Simulation summary

Q: What does DD-r2SCANH with spin-orbit coupling give for Ba2CdO3 [Cmcm, No. 63]?
A: The theoretical E_g is 4.67 eV.

Q: What does DFT (r2SCAN) give for Lu3NS3 [R3c, No. 161]?
A: The theoretical E_g is 2.73 eV.